AgZnIn (P3m1), Sn substituting for In, 1 in 9 by DFT-LDA -> density of states within about 0.4 eV of the Fermi energy 0.323 states/eV per atom